Computed values

1. HfZrO4 (Pc), La on Zr's site next to Ti on Hf's site, polar orthorhombic phase, Hf and Zr in alternate (001) planes, charge 0, spin 1/2, about C1 symmetry, nucleus: Ti with 7 O at 1.82 to 2.59 Å, part of the defect, 2.59 Å from the atom with the most spin: DD-PBE0 on HSE06 geometries (remark: not checked against measurements; a lower, rearranged state exists) nuclear quadrupole coupling constant C_Q of ⁴⁷Ti -23.9 MHz
2. rutile TiO2 (P42/mnm), Al on Ti's site next to F on O's site, charge -1, spin 1/2, about C1 symmetry, nucleus: Ti with 6 O at 1.88 to 2.06 Å, 2.89 Å from the atom with the most spin: DD-PBE0 on HSE06 geometries (remark: not checked against measurements) nuclear quadrupole coupling constant C_Q of ⁴⁷Ti 17.3 MHz